Calculated properties

niobium zinc carbide Nb<sub>2</sub>ZnC (P6<sub>3</sub>/mmc); DFT-HSE06; volume 14.5 Å³ per atom